Simulation summary

Sr₇Co₁₆PdO₃₂ (#6)
functional: r2SCAN+U
computed E_g: 0.63 eV

La2Pd5Si2 (P4/mmm)
functional: DFT-r2SCAN
ΔH_f: -0.91 eV per atom

HfNi₂Zn₃ (#191)
functional: DFT-r2SCAN
average volume per atom: 13.8 Å³/atom

Ra9Hg2Se9 (I4/mmm)
functional: r2SCAN+rVV10
ΔH_f: -2.01 eV per atom

Bi₅Ir₃Mo₁₂O₄₈ (#1)
functional: DFT-r2SCAN
average volume per atom: 18.9 Å³/atom

ZnBe3Se3S (Pmn21)
functional: DFT-r2SCAN
average volume per atom: 17.7 Å³/atom

TiTa₃Si₂ (#65)
functional: DFT-PBEsol
B_0: 207 GPa

Cs₂SrTa₂O₇ (#139)
functional: r2SCAN+rVV10
density ρ: 7.21 g/cc
cohesive energy of the solid: 6.37 eV per atom

Li2ZnGeSe2S2 (Pc), (010) surface
functional: r2SCAN+rVV10
semi-local DFT electron affinity (EA): 3.71 eV
ionisation potential from a semi-local functional: 6.37 eV

Li2SrGe (Pmmn)
functional: DFT-HSE06
computed E_g: 0.00 eV

Ac₂NTe (#129)
functional: DFT-r2SCAN
B_0: 56 GPa

La₇Sc₈ThO₂₄ (#1), point defect Vac_O⁰, O-rich
functional: DFT-r2SCAN
E_form: 6.41 eV

La₄Al₂O₉ (#14)
functional: DFT-HSE06
computed min. direct gap: 5.77 eV
density ρ: 5.30 g/cc
energy relative to competing phases: -7 meV atom⁻¹

TiAl₂ (#12)
functional: DFT-PBEsol
ΔH_f: -0.41 eV per atom

B-type thulium monosilicate
functional: DFT-HSE06
remark: 4f moments left out
total magnetic moment per atom: 0.00 Bohr magnetons per atom

KLaTe₂ (#166)
functional: r2SCAN+rVV10
density ρ: 4.69 g/cc
cohesive energy of the solid: 4.28 eV per atom

Cs2Ca2HfTa2O10 (P21/c)
functional: DFT-r2SCAN
total magnetic moment per atom: 0.00 Bohr magnetons per atom

ScInTeO₆ (#150)
functional: DFT-r2SCAN
ΔH_f: -2.14 eV per atom

BaB₂C₂ (#127)
functional: DFT-r2SCAN
B_0: 127 GPa

Ta₃W₂Sb (#129)
functional: r2SCAN+rVV10
computed E_g: 0.00 eV

RuAuAl2 (P4/mmm)
functional: DFT-r2SCAN
B_0: 185 GPa

Pd5Sn (Cmmm)
functional: DFT-r2SCAN
average volume per atom: 15.6 Å³/atom

WP₈O₁₄ (#166)
functional: DFT-r2SCAN
density ρ: 3.57 g/cc
energy relative to competing phases: 26 meV atom⁻¹
cohesive energy of the solid: 5.09 eV per atom

PbTa₂S₄ (#26)
functional: DFT-r2SCAN
ΔH_f: -1.10 eV per atom